Simulation summary

Q: What does r²SCAN give for IrLaP (I4_1md)?
A: The phonon energy below which half of the resistivity at 77 K lies is 9.9 meV.

Q: What does r²SCAN give for Ti3NiAl2N (Fd-3m)?
A: The phonon energy below which half of the resistivity at 77 K lies is 22 meV.

Task: estimate the PBEsol + SOC result for D03 Ta3W (Fm-3m).
Answer: phonon energy below which half of the resistivity at 77 K lies 15 meV

Task: estimate the GGA-PBEsol result for Cu6Sn5 (C2/c).
Answer: phonon energy below which half of the resistivity at 77 K lies 11 meV